1. GaRhRuV (P4mm, tetragonal): r2SCAN meta-GGA ⟨q$_{Bader}$⟩(V) 1.19 e, ⟨q$_{Bader}$⟩(Ru) -0.83 e, ⟨q$_{Bader}$⟩(Rh) -0.88 e, ⟨q$_{Bader}$⟩(Ga) 0.52 e
2. Co$_{2}$FeSc$_{3}$ (P4/mmm, tetragonal): r2SCAN meta-GGA ⟨q$_{Bader}$⟩(Sc) 1.40 e, ⟨q$_{Bader}$⟩(Fe) -1.21 e, ⟨q$_{Bader}$⟩(Co) -1.50 e
3. In$_{4}$Pd$_{4}$Sr$_{3}$ (Immm, orthorhombic): r2SCAN meta-GGA cell volume per atom 23.9 A^3/atom
4. CuC$_{5}$NH$_{3}$I$_{4}$ (P$\bar{1}$, triclinic): HSE06 hybrid DFT theoretical smallest valence-to-conduction band separation at the same k-point 2.08 eV, theoretical band gap in the presence of spin-orbit coupling 1.93 eV, theoretical direct gap E$_{g}$,dir with spin-orbit coupling included 2.02 eV
5. IrAuSb4 (P21/c), 121Sb Mössbauer spectrum: r2SCAN meta-GGA mean isomer shift δ with respect to InSb -0.53 mm/s
6. Ga$_{6}$Ni$_{4}$Sr (P$\bar{6}$m2, hexagonal): r2SCAN meta-GGA Drude plasma energy ħΩ_p 4.88 eV, rms electron group velocity at E$_{F}$ 6.36 ×10⁵ m/s, figure of merit ρ$_{0λ}$ 14.3 ×10⁻¹⁶ Ω m², minimum plasma frequency 3.41 eV, plasma frequency along the direction where it is highest 6.95 eV, ρλ along the most favorable axis 7.48 ×10⁻¹⁶ Ω m²
7. CuRh$_{6}$Ni (C2/m, monoclinic): r2SCAN meta-GGA (remark: metallic, and in good metals electrons carry most of the heat) bulk/shear modulus ratio 2.05, longitudinal sound velocity v$_{L}$ 5.99 km/s, transverse sound velocity 3.26 km/s, average elastic wave velocity v$_{m}$ 3.63 km/s, θ$_{Debye}$ 458 K, theoretical minimum κ$_{L}$ 1.2 W m⁻¹ K⁻¹
8. Ba$_{2}$Ge (Pnma, orthorhombic): r2SCAN meta-GGA V$_{zz}$(Ge) 0.79 ×10²¹ V/m², Ge quadrupolar asymmetry parameter η$_{Q}$ 0.15, magnitude of C$_{Q}$(Ge) 3.74 MHz, Ge NQR frequency ν$_{NQR}$ (highest line) 0.623 MHz